Calculated properties

At the DFT-PBEsol level, Ta2Co6B in Fm-3m shows a net spin moment of 0.08 μ_B/atom.

At the MACE-MPA-0 (machine-learned potential) level, ordered PdNiSn0.25Ge0.75 in No. 42 shows an E_form of -0.41 eV/atom.

At the DFT-PBEsol level, BaCuSF(100) in No. 129 (film 12.1 angstroms in thickness) shows an E_surf of 0.49 J/m2.

At the PBEsol+D3(BJ) level, the point defect In_Tl (site 1 of 2) in rubidium lanthanum thallium iodide RbLaTl2I6 in No. 146 (on 1 of 6 sublattice sites) (remark: doubtful: it includes the strain energy of another functional's geometry) shows a substitution energy of 0.37 eV.

At the DFT-HSE06 level, BeCu2SiSe4 in I-42m shows a calculated widest gap in the density of states around E_F of 1.795 eV and a calculated energy gap between occupied and unoccupied states of 1.795 eV.

According to TPSS, ordered Na0.5Li0.5O in No. 8 (remark: doubtful: it includes the strain energy of another functional's geometry) has an enthalpy of mixing ΔH_mix from the C2/m end members LiO and NaO of 6.883 meV atom⁻¹.

According to DFT-r2SCAN, the (11-20) facet of cobalt osmium fluoride CoOsF6 in No. 148 (film 10.4 angstroms in thickness) has a valence band maximum below the vacuum level of 6.74 eV.

At the DFT-PBEsol level, intermetallic WMnFeAl(110) in No. 216 (film 10.3 angstroms in thickness) shows a mean nearest-neighbour (NN) spacing of 2.464 angstrom, a film thickness t from the outermost nuclear positions of 8.571 angstrom and a minimum atomic pair distance r_min of 2.414 angstrom.

According to DFT-r2SCAN, the point defect Al_Sn in intermetallic La5Ir2Sn in No. 69 (on 1 of 4 sublattice sites) has a DOS within ~0.4 eV of E_F of 0.916 states/eV per atom.

At the DFT-PBEsol level, La3SeO3 in No. 148 shows an E_form of -3.07 eV/atom.

According to DFT-PBEsol, Ga substituting for Hg (site 1 of 2) in MgCd3Hg2S6 in Cm (1 in 6) has a substitution energy of -0.48 eV.

At the DFT-r2SCAN level, intermetallic AuSn(100) in No. 62 (film 4.3 angstroms in thickness) shows an E_surf of 0.59 J/m2.